Calculated properties

V_O with added S near the a-SiO₂/a-InGaZnO₄ interface, a-SiO₂ side of interface 1, d = 0.3 Å
functional: HSE06
remark: one site in one model; a metastable level; this method missed its lab check
defect level (+1/0) above E_V of a-InGaZnO₄: 0.94 eV